α-cristobalite SiO2(101) with 2.4 OSiMe3 and 2.4 OH per nm², C atom (in C4H8O; bonded to 3 H and C) of reacted butanal (turned into C5H11O (with CH3 from the slab, on Si)), coverage 0.61 per nm² by r2SCAN ΔSCF on r2SCAN+rVV10 geometries (remark: its lab check passed, but had no case like this; one of several forms of this termination; other products may be lower) => core-level C 1s binding energy (from the vacuum level of the adsorbate-free surface, calibrated to one measured line) 289.85 eV